DFT results

r²SCAN+rVV10 gives the radium thorium arsenide RaThAs2 (space group R-3m) a mean atomic volume of 32.9 Å³/atom.
r²SCAN+U gives CuMn4O8 (space group C2/m) a mean atomic volume of 11.7 Å³/atom.